1. sphalerite (ZnS), V_S, net spin 0 μB at charge +2 and 1 μB at charge +1: HISS (remark: one charge is never the lowest (negative U)) generalised configuration coordinate offset ΔQ between the +2 and +1 charge states 6.90 amu^½ Å, maximum atomic displacement between charge states +2 and +1 0.42 Å
2. gas-phase ion-pair formation e⁻ + SiF3(hmds) → SiF2(hmds)⁺ (rearranged) + F⁻ + e⁻, hmds: bis(trimethylsilyl)amido: ωB97M-V//ωB97X-D3(BJ) (remark: not checked against measurements) thermodynamic energy threshold E_thr at 0 K 8.99 eV
3. F⁻-containing aqueous H2O2 oxidation of SiF3-CH2SiH3 at its Si-C bond (cluster model of SiC or SiCO), 3 further explicit waters, etchant at 1 mol/L, its parts already together, multistep oxidation: LC-ωPBE-D3(BJ)/SMD//B3LYP-D4 (remark: this method missed its lab check; the change with temperature is unreliable) log10(k_Eyring/s⁻¹) per bond at 80 °C with 1 mol/L pre-associated etchant -8.1
4. V_O in a-In-Zn-O (In:Zn = 5:1), 174-atom sample no. 7: r2SCAN + transition-state theory (remark: a learned potential made the glass; not checked against measurements; corrected for the glass's own relaxation) log10 diffusion coefficient (cm²/s) of the defect with charge +2 at T = 200 °C -11.1
5. hydroxylated α-Al2O3(0001), with 15.3 bridging OH per nm², reaction O-H* + (O)2SiCl2* → (O)3SiCl* + HCl (later ligand exchange; following O-H* + SiCl4 → O-SiCl3* + HCl and then O-H* + O-SiCl3* → (O)2SiCl2* + HCl; the grafted Si is bonded to two O of the surface), 1.37 nm² cell: r2SCAN+rVV10 (remark: not checked against measurements) E(separated products) − E(initial state) 0.67 eV, energy change to the adsorbed products, before desorption 0.19 eV, ΔE_des (gaseous product) 0.47 eV
6. a single Mo adatom on Al(111) with Ag in a quarter of its top layer: r2SCAN+rVV10 (remark: functionals disagree on its spin; the added element's arrangement is assumed) closest Al separation at the diffusion saddle point (lowest-barrier hop) 2.57 Å, adatom z coordinate at the saddle point of the easiest hop, with the clean surface's topmost atom at z = 0 1.96 Å, unsigned Hirshfeld spin moment of the adatom in the transition state for the easiest hop 3.87 μ_B
7. zinc cluster of 2 atoms on Ru(0001) precovered with a complete H layer in fcc threefold hollows, lowest flat-lying form: r2SCAN+rVV10 minimum Zn–Zn distance within the cluster 2.40 Å, shortest distance to a surface H atom 2.03 Å, Bader charge transfer from the cluster to the support (positive when the cluster loses electrons) 0.72 e, Hirshfeld net spin population N↑ − N↓ of the cluster 0.0 μ_B, E_adh (vs. isolated cluster at its as-adsorbed geometry, positive if bound) 2.24 eV
8. a shorted capacitor of polar (Pca21) Hf0.5Zr0.5O2 (001) between Hf-ended HfN(111) electrodes, 8 cation planes thick, ordered alloy, rock-salt HfN strained to fit the film, abrupt single-domain model, polarization counted from cubic fluorite, polarized from bottom to top, with one O moved from the film's outermost layer into the electrode at the bottom interface, one per 79 Å², neutral cell, planes counted from the interface that the polarization points away from: r2SCAN+rVV10 (remark: not checked against measurements; the electrode is strained by up to 5.3%; the film became distorted at an interface) energy shift of the bands in cation layer 7 upon defect formation (EF set to zero) -0.01 eV, energy shift of the bands in cation layer 8 upon defect formation (EF set to zero) -0.01 eV
9. solute Ar at the Mo(110)/bcc-Ta(110) CSL heterointerface, one solute atom per 0.63 nm², matched at 9:8 surface cells, rotated by 19.5°, Ta strained by 1.1% and 1.1%: r2SCAN meta-GGA (remark: not checked against measurements; an idealized interface, with no sites tried inside the Ta; an atom of the conductor has entered the other material) E_seg at the most favorable segregation site, relative to a substitutional site in bulk Mo (negative if bound) -1.36 eV
10. 4H-SiC, Ga_C, 4H polytype, hexagonal (h) C site, neutral, 1 unpaired electron, 1e20 defects/cm³, averaged over directions: HSE06 (partly with r2SCAN force constants) + T-matrix and Boltzmann transport (remark: the same calculation in r2SCAN missed its lab check; leaves out scattering by the defect's spin or reorientation; rough, as its electronic state depends on the k-points) phonon thermal conductivity at 300 K with the defect's mass mismatch but unchanged force constants 218 W/m·K, phonon thermal conductivity at 300 K with defect-induced force-constant changes but no mass difference 139 W/m·K
11. the first transition state in the aqueous cleavage of the Ge-Ge bond of Ge(GeH3)(OH)2-GeH3 (a cluster model of germanium) by F⁻, 1 further explicit water, etchant at 1 mol/L, associative path; at this point: Ge-F forms: B3LYP-D4/C-PCM length of the Ge–Ge bond to the leaving group 2.430 Å, magnitude of the imaginary frequency ν‡ 111 cm⁻¹, Ge···F distance for the bond being formed 2.465 Å, ∠(incoming group···central atom–leaving group) 75 deg
12. initially bare Si(111), with adatoms and rest atoms (2×2), after adsorbing 11.7 I per nm², reaction HI(g) → I(surface) + 1/2 H2(g), 1.53 nm² cell: HSE06//r2SCAN+rVV10 (remark: r2SCAN+rVV10 missed its lab check on metals; a rebuilt layer, which a real surface needn't reach) mean ΔE_rxn from zero up to this coverage -0.83 eV
13. Zr(NMe2)4 adsorbed on bare hexagonal La2O3(0001), coverage 0.83 per nm², intact: ωB97M-V//r2SCAN+rVV10 (remark: not checked against measurements) binding energy to the surface (negative if bound) -2.84 eV
14. InGaZnO4 (amorphous), Ga atom (bonded to 4 O; 2.59 Å from the defect) at an O vacancy holding one H (charge -1; as H on metal; the missing O was bonded to 1 In, 1 Ga and 1 Zn; nearest metals Zn at 1.7 Å, In at 1.9 Å, Ga at 2.3 Å, Ga at 2.6 Å and Ga at 3.1 Å): HSE06 on r2SCAN geometries (remark: such values missed their lab check; a learned potential made the glass; it may ionize in a larger cell; metals trap two of the electrons, and in HSE06 such forms are almost never as stable as charge +1) ⁷¹Ga quadrupole coupling constant (C_Q) -20.3 MHz
15. InP, (Cd_In + O_P) complex, charge 0, atom: O with 3 In at 2.24 Å and 1 Cd at 2.69 Å, part of the defect: r2SCAN ΔSCF (remark: such values missed their lab check; HSE06 may give another structure; one k-point can split like atoms by about 0.3 eV) O 1s BE shift referenced to the oxygen-on-phosphorus defect with charge +1 -0.48 eV, O 1s BE shift due to initial-state effects, relative to the O-on-P defect at q = +1 -0.61 eV, final-state screening term in ΔEB(O 1s) relative to O_P(q = +1) 0.13 eV
16. the reaction SiHCl3* → SiHCl2* + Cl* on Si-terminated tetragonal MoSi2(112) precovered with 14.5 F per nm², 1.24 nm² cell: harmonic transition-state theory on optB88-vdW//rev-vdW-DF2 (remark: the same calculation in rev-vdW-DF2 missed its lab check on clean surfaces' barriers; the surface itself rearranges; the layer has a lower arrangement that the search missed; the layer rearranges into a higher form than its reference, and a lower one may exist; may include a further rebuilding of the surface) log10 of the forward rate constant in s⁻¹ at 200 °C -21.3, log10 of the forward rate constant in s⁻¹ at 300 °C -15.5, log10 of the forward rate constant in s⁻¹ at 400 °C -11.5
17. WSi2 in I4/mmm, no. 139, diffusion of interstitial F, at the highest saddle for diffusion within the (001) plane, F next to 2 Si and 1 W: r2SCAN meta-GGA energy ħω of the lower of the two F modes transverse to the diffusion path (frozen lattice) 45 meV, higher vibrational energy ħω of F perpendicular to the migration path (host atoms fixed) 64 meV
18. alpha-GeSe in Pnma, no. 62, Pd_Ge: G₀W₀@r2SCAN + r2SCAN+rVV10 relaxation energies (remark: less sure for a partly filled d or f shell; a charge may not be stable; not converged with the cell's size; not checked against measurements) acceptor ionization energy (1-/0) 0.62 eV, E(2-/1-) - E_VBM 0.81 eV
19. amorphous InGaZnO_x (In/Ga/Zn molar ratio 2/1/3), O atom (neighbours Zn at 1.95 Å (which has 4 O), Zn at 1.99 Å (4 O), Zn at 2.05 Å (4 O), Ga at 2.14 Å (4 O); 2.55 Å from the defect) at an O vacancy holding one H (charge +1; as H on metal; the missing O was bonded to 2 In, 1 Ga and 1 Zn; nearest metals Ga at 1.7 Å, In at 2.2 Å, In at 2.5 Å, Zn at 2.5 Å and Ga at 3.2 Å): HSE06 on r2SCAN geometries (remark: such values missed their lab check; a learned potential made the glass; the sign means little, as η is near 1) NQCC C_Q for ¹⁷O 1.43 MHz, electric-field-gradient (EFG) asymmetry η 0.93
20. reaction Ni(EtCp)2* → Ni(EtCp)* + (EtCp)* on Ni(111): harmonic transition-state theory on RPBE//rev-vdW-DF2 (remark: only an estimate, as no saddle converged) log10 of the reverse reaction rate per site in s⁻¹ at unit coverages and 300 °C -8.3, log10 of the reaction probability per gas-surface collision at 300 °C -16.7
21. Pca2₁ HfO2 with 6.25% Lu on cation sites, compensated by vacancies on 1.56% of O sites, (001) film at -2% biaxial strain, one quasi-random Hf30Lu2O63 cell, uniform polarization reversal with the polar and spacer layers swapping roles: r2SCAN meta-GGA (remark: the same calculation in r2SCAN+rVV10 missed its lab check; real films switch at far lower fields) theoretical intrinsic coercivity from the steepest slope of the polarization-reversal path, forward 15.3 MV/cm, homogeneous-switching coercive field from the path's steepest slope, backward 13.3 MV/cm
22. a-InZnO (In:Zn = 1:5), In atom (bonded to 5 O; to 4 O without the defect; 3.72 Å from the defect) at an O vacancy holding one H (charge -1; as H on metal; the missing O was bonded to 2 In and 2 Zn; nearest metals Zn at 1.8 Å, In at 2.3 Å, In at 2.4 Å, Zn at 2.7 Å and Zn at 3.6 Å): r2SCAN meta-GGA (remark: not checked against measurements; a learned potential made the glass; it may ionize in a larger cell; metals trap two of the electrons, and in HSE06 such forms are almost never as stable as charge +1; without the cell's charged background, about 0.2 eV higher per unit of positive charge; with the core hole its sign may differ) ΔEB(In 1s, initial state) with respect to the pristine-film In average 0.52 eV, ΔEB(In 1s, initial state) with respect to the same site in the defect-free cell 0.01 eV
23. 3-atom Sb cluster on TiN(111) terminated by a complete NH layer at the positions of the next N layer, lowest heaped or upright form: r2SCAN+rVV10 (remark: an idealized termination) shortest distance to a surface N atom 2.21 Å, Bader charge transfer from the cluster to the support (positive when the cluster loses electrons) 0.09 e, Hirshfeld net spin population N↑ − N↓ of the cluster 0.6 μ_B, E_adh (vs. isolated cluster at its as-adsorbed geometry, positive if bound) 0.97 eV
24. bare Nb(110) surface, Cl atom (in Cl4Mo; bonded to Mo, and to 3 Nb of the surface; one of 4 alike) of the adsorbed product of the step MoCl5 → MoCl4* + Cl*, coverage 0.81 per nm²: r2SCAN on r2SCAN+rVV10 geometries (remark: the product may have lower forms) ground-state Bader charge of Cl -0.72 e, final-state partial charge on Cl from Bader analysis, including the charge of the core hole -0.18 e, change in adsorbate Bader electron population from the ground state to the core-hole state (overestimates electron transfer) 0.61
25. gas-phase reaction NiClF + HF → NiF2 + HCl: ωB97X-D3(BJ) newly formed Ni–F bond distance in product 1 1.71 Å, Mayer bond order of the first product's new nickel–fluorine bond 0.91, Hirshfeld charge q(Ni) in the first product 0.57 e, length of the newly formed H–Cl bond in the second product 1.28 Å, H-Cl Mayer BO (bond formed, product 2) 0.99
26. bare Ge(100) in the p(2×2) buckled-dimer reconstruction, N atom (in H3N2; bonded to 2 H and N, and to Ge of the surface) of the adsorbed product of the step N2H4 → NHNH2* + H* (N2H4 dissociates at a bond to H), coverage 0.78 per nm²: PBEsol ΔSCF on r2SCAN+rVV10 geometries (remark: the product may have lower forms) N 1s core ionization energy (relative to the vacuum level of the surface with no adsorbate, calibrated using one experimental peak) 405.97 eV
27. H2O2-driven Ga–P bond oxidation involving H3O⁺ in aqueous medium for a cluster mimicking GaP (Ga(OH)2(H2O)-PH2), 3 further explicit waters, etchant at 1 mol/L, its parts already together, multistep oxidation: ωB97M-V/C-PCM//B3LYP-D4 (remark: this method missed its lab check; probably too high, as this functional overestimates saddles with a long O-O bond; the metal has fewer neighbors than in many solids, so may react far more easily than its film; the metal may hold too few waters; ωB97M-V's barriers on metals are below measured ones) log10(k_Eyring/s⁻¹) per bond at 25 °C with 1 mol/L pre-associated etchant -4.3
28. N replacing O near the interface of an amorphous HfO2 layer on amorphous In3GaZn2O8, 2.6 Å into the amorphous In3GaZn2O8 from interface 1, at a site bonded to 3 In + 1 Zn, Fermi level at the VBM of amorphous In3GaZn2O8, against N2 molecules and O2 molecules: HSE06 hybrid DFT (remark: one site in one model; includes a wider rearrangement of the stack; not checked against measurements) formation energy, charge state +2 1.68 eV, formation energy, charge state +1 3.23 eV
29. gaseous RhCl(CO)3, name: tricarbonylchlororhodium: binary-encounter-Bethe (BEB) theory on Hartree-Fock orbitals with an ωB97M-V threshold (remark: not checked against measurements) total electron-impact ionization cross section at 10 eV 0.0803 Å²
30. unsaturated bond on a C atom bonded to three Si atoms, close to the interface of Al2O3 on 4H-SiC(0001), 0.9 Å into the 4H-SiC from interface 2, the C face, (000-1), of 4H-SiC against Al2O3, total charge +1, reaction: C-H → bare C + H in a nearby bond: r2SCAN + harmonic transition-state theory (remark: one path at one site in one model; the bonds that change differ from those named; only H's modes are counted; no tunnelling; the same calculation in HSE06 missed its lab check) hydrogen/deuterium rate ratio of the back reaction at 125 °C 3.2, hydrogen/deuterium rate ratio of the back reaction at 400 °C 2.1
31. IrF6(a) → IrF5(a) + F(a) on the Ir(211) surface with a preadsorbed silicon density of 3.7 atoms/nm², 1.09 nm² cell: optB88-vdW//rev-vdW-DF2 (remark: the same calculation in rev-vdW-DF2 missed its lab check on clean surfaces' barriers; it may split as it lands; further bonds break past the saddle) transition-state energy relative to the adsorbed reactant 0.00 eV
32. the aqueous reaction H2O2 + Al(OH)2(NH2)(H2O) → Al(OH)2(ONH2)(H2O) + H2O, undissociated molecules at 1 mol/L in pure water, no explicit solvent: DLPNO-CCSD(T)/CBS//B3LYP-D4 plus ωB97M-V/SMD solvation (remark: checked against only a few measurements) reaction free energy at 25 °C -93.2 kJ/mol